formula  case  method  remark  result
gaseous Lu(OH)3  name: trihydroxolutetium  binary-encounter-Bethe (BEB) theory on Hartree-Fock orbitals with an ωB97M-V threshold  not checked against measurements; Hartree-Fock's electronic state may differ from DFT's  peak electron-impact total ionization cross section (TICS) 9.43 Å²; electron ionization (EI) cross-section peak energy 98 eV
gaseous Ir(EtCp)(cod)  name: (1,5-cyclooctadiene)(ethylcyclopentadienyl)iridium  binary-encounter-Bethe (BEB) theory on Hartree-Fock orbitals with an ωB97M-V threshold  not checked against measurements; Hartree-Fock's electronic state may differ from DFT's  peak electron-impact total ionization cross section (TICS) 41.4 Å²; electron ionization (EI) cross-section peak energy 74 eV
gaseous SiPhCl2  name: dichloro(phenyl)silicon  binary-encounter-Bethe (BEB) theory on Hartree-Fock orbitals with an ωB97M-V threshold  not checked against measurements  peak electron-impact total ionization cross section (TICS) 20.8 Å²; electron ionization (EI) cross-section peak energy 72 eV
gaseous HfCl2(NMe2)  name: dichloro(dimethylamido)hafnium  binary-encounter-Bethe (BEB) theory on Hartree-Fock orbitals with an ωB97M-V threshold  not checked against measurements; Hartree-Fock's electronic state may differ from DFT's  peak electron-impact total ionization cross section (TICS) 17.8 Å²; electron ionization (EI) cross-section peak energy 72 eV
gaseous ZnCl2(AsH3)  name: (arsine)dichlorozinc  binary-encounter-Bethe (BEB) theory on Hartree-Fock orbitals with an ωB97M-V threshold  not checked against measurements  peak electron-impact total ionization cross section (TICS) 13.7 Å²; electron ionization (EI) cross-section peak energy 70 eV
gaseous EtCOOH  name: propionic acid  binary-encounter-Bethe (BEB) theory on Hartree-Fock orbitals with an ωB97M-V threshold  -  peak electron-impact total ionization cross section (TICS) 9.66 Å²
gaseous Te(OMe)2  name: dimethoxotellurium  binary-encounter-Bethe (BEB) theory on Hartree-Fock orbitals with an ωB97M-V threshold  not checked against measurements  peak electron-impact total ionization cross section (TICS) 13.0 Å²; electron ionization (EI) cross-section peak energy 76 eV
gaseous PMe2  name: dimethylphosphorus  binary-encounter-Bethe (BEB) theory on Hartree-Fock orbitals with an ωB97M-V threshold  not checked against measurements  peak electron-impact total ionization cross section (TICS) 9.75 Å²; electron ionization (EI) cross-section peak energy 66 eV
gaseous AlCpMe2  name: (cyclopentadienyl)dimethylaluminium  binary-encounter-Bethe (BEB) theory on Hartree-Fock orbitals with an ωB97M-V threshold  not checked against measurements  peak electron-impact total ionization cross section (TICS) 19.7 Å²; electron ionization (EI) cross-section peak energy 70 eV
gaseous IrO2F  name: fluorodioxoiridium  binary-encounter-Bethe (BEB) theory on Hartree-Fock orbitals with an ωB97M-V threshold  not checked against measurements; its ionization threshold is unsure; Hartree-Fock's electronic state may differ from DFT's  peak electron-impact total ionization cross section (TICS) 7.63 Å²; electron ionization (EI) cross-section peak energy 104 eV
gaseous Al(allyl)3  name: tris(allyl)aluminium  binary-encounter-Bethe (BEB) theory on Hartree-Fock orbitals with an ωB97M-V threshold  not checked against measurements  peak electron-impact total ionization cross section (TICS) 25.2 Å²; electron ionization (EI) cross-section peak energy 70 eV
gaseous NiCl2(thf)  name: dichloro(tetrahydrofuran)nickel  binary-encounter-Bethe (BEB) theory on Hartree-Fock orbitals with an ωB97M-V threshold  not checked against measurements; Hartree-Fock's electronic state may differ from DFT's  peak electron-impact total ionization cross section (TICS) 19.3 Å²; electron ionization (EI) cross-section peak energy 80 eV
gaseous POI  name: iodooxophosphorus  binary-encounter-Bethe (BEB) theory on Hartree-Fock orbitals with an ωB97M-V threshold  not checked against measurements  peak electron-impact total ionization cross section (TICS) 9.14 Å²; electron ionization (EI) cross-section peak energy 65 eV
gaseous HfCl2(OtBu)  name: (tert-butoxo)dichlorohafnium  binary-encounter-Bethe (BEB) theory on Hartree-Fock orbitals with an ωB97M-V threshold  not checked against measurements; Hartree-Fock's electronic state may differ from DFT's  peak electron-impact total ionization cross section (TICS) 21.5 Å²; electron ionization (EI) cross-section peak energy 76 eV
gaseous OsOF4  name: tetrafluorooxoosmium  binary-encounter-Bethe (BEB) theory on Hartree-Fock orbitals with an ωB97M-V threshold  not checked against measurements; its ionization threshold is unsure; Hartree-Fock's electronic state may differ from DFT's  peak electron-impact total ionization cross section (TICS) 8.50 Å²; electron ionization (EI) cross-section peak energy 122 eV
gaseous IrH(PF3)3  name: hydridotris(trifluorophosphine)iridium  binary-encounter-Bethe (BEB) theory on Hartree-Fock orbitals with an ωB97M-V threshold  not checked against measurements; Hartree-Fock's electronic state may differ from DFT's  peak electron-impact total ionization cross section (TICS) 20.2 Å²; electron ionization (EI) cross-section peak energy 105 eV